Q: What does r²SCAN give for Cs$_{2}$Rb$_{2}$HgSb$_{2}$ [R$\bar{3}$m, rhombohedral] (+1% biaxial strain in the (0001) plane)?
A: The effective mass of electrons is 0.29 m0.

Q: What does rVV10 give for C12H8AgN5O3 [No. 5] (under 1.5 GPa)?
A: The effective mass of electrons is 2.15 m0.

Task: estimate the r²SCAN result for Ga2AlP3 [Cm] (+2% biaxial strain in the (010) plane, other dimensions held).
Answer: effective mass of electrons 0.29 m0

Q: What does r²SCAN give for ordered In$_{0.5}$Ga$_{0.25}$Al$_{0.25}$P [R3m, rhombohedral]?
A: The effective mass of electrons is 0.14 m0.

Q: What does GGA-PBEsol give for ordered MgSnTe$_{0.75}$S$_{0.25}$Se [P1, triclinic] (remark: doubtful: the gap is so narrow that the bands may be inverted)?
A: The effective mass of electrons is 0.23 m0.

Task: estimate the SCAN result for BeSnPSb [Cc, monoclinic] (remark: doubtful: the gap is so narrow that the bands may be inverted).
Answer: effective mass of electrons 0.30 m0

Task: estimate the GGA-PBEsol result for Ta4Ir5P5 [I-4] (at 4 GPa) (remark: doubtful).
Answer: effective mass of electrons 0.49 m0

Q: What does rVV10 give for C27H22N2O [P-1] (at 3 GPa) (remark: doubtful)?
A: The effective mass of electrons is 2.09 m0.

Task: estimate the r2SCAN+D3(BJ) result for ordered W$_{0.75}$Mo$_{0.25}$SeTe [Cm, monoclinic] (+1% uniaxial strain along [100]) (remark: doubtful).
Answer: effective mass of electrons 0.52 m0

Task: estimate the PBEsol+U result for KScSe$_{2}$ [P3m1, trigonal] (remark: doubtful).
Answer: effective mass of electrons 0.96 m0

Task: estimate the r2SCAN+D3(BJ) result for C$_{3}$Cl$_{3}$N$_{3}$ [C2/c, monoclinic].
Answer: effective mass of electrons 2.33 m0

Q: What does WC give for CsPCl6 [F-43m]?
A: The effective mass of electrons is 1.05 m0.

Q: What does GGA-PBEsol give for ScZn$_{3}$AlO$_{6}$ [R3m, rhombohedral]?
A: The effective mass of electrons is 0.32 m0.

Task: estimate the TASK result for C$_{6}$H$_{18}$Cl$_{4}$P$_{2}$Si [P2$_{1}$/c, monoclinic] (at 0.5 GPa) (remark: doubtful).
Answer: effective mass of electrons 2.49 m0

Task: estimate the rVV10 result for C$_{4}$H$_{6}$N$_{2}$S$_{2}$Pb [Pmmn, orthorhombic] (remark: doubtful).
Answer: effective mass of electrons 0.65 m0

Q: What does HLE17 give for Zn$_{3}$SeTe$_{2}$ [C222, orthorhombic] (-1.5% biaxial strain in the (001) plane)?
A: The effective mass of electrons is 0.10 m0.

Task: estimate the rev-vdW-DF2 result for RhSeBr [P3m1, trigonal].
Answer: effective mass of electrons 0.77 m0

Q: What does GGA-PBEsol give for SrLu$_{2}$HfO$_{6}$ [R$\bar{3}$, rhombohedral] (-1% biaxial strain in the (0001) plane)?
A: The effective mass of electrons is 0.43 m0.

Q: What does HLE16 give for TeAsI [P2$_{1}$/m, monoclinic]?
A: The effective mass of electrons is 0.46 m0.

Task: estimate the PBEsol+D3(BJ) result for C2H6Hg [P21/c] (at 1 GPa).
Answer: effective mass of electrons 0.84 m0

Q: What does GGA-PBEsol give for SrCF [C2/m, monoclinic]?
A: The effective mass of electrons is 0.87 m0.

Q: What does WC give for ordered Mg$_{0.4}$Cd$_{0.2}$Zn$_{0.4}$S [I$\bar{4}$m2, tetragonal]?
A: The effective mass of electrons is 0.20 m0.

Task: estimate the HSE result for MgGeO$_{3}$ [R32, rhombohedral].
Answer: effective mass of electrons 0.33 m0

Task: estimate the GGA-PBEsol result for GeTiO$_{3}$ [P4mm, tetragonal] (remark: doubtful).
Answer: effective mass of electrons 1.17 m0

Q: What does GGA-PBEsol give for ordered Sr$_{2}$Mg$_{0.5}$Zn$_{0.5}$Sb$_{2}$ [Cm, monoclinic]?
A: The effective mass of electrons is 0.28 m0.

Task: estimate the DFT-LDA result for C6H8P2 [P21/c].
Answer: effective mass of electrons 0.49 m0

Task: estimate the r2SCAN+D3(BJ) result for W$_{2}$MoS$_{4}$Te$_{2}$ [Cm, monoclinic] (-2% uniaxial strain along [010]).
Answer: effective mass of electrons 0.62 m0

Task: estimate the HSE result for PbGeBr4 [P2/m].
Answer: effective mass of electrons 0.39 m0

Task: estimate the r²SCAN result for Sn$_{3}$PtS$_{7}$Te [R3m, rhombohedral] (+2% uniaxial strain along [0001]) (remark: doubtful).
Answer: effective mass of electrons 0.54 m0

Task: estimate the HLE16 result for ordered Mg$_{0.5}$Cd$_{0.5}$InCl$_{3}$ [R3, rhombohedral].
Answer: effective mass of electrons 0.60 m0

Q: What does HSE give for KInSe$_{2}$ [R$\bar{3}$m, rhombohedral]?
A: The effective mass of electrons is 0.16 m0.

Task: estimate the GGA-PBEsol result for BeHg$_{3}$S$_{4}$ [P$\bar{4}$3m, cubic] (+2.4% biaxial strain in the (001) plane).
Answer: effective mass of electrons 0.08 m0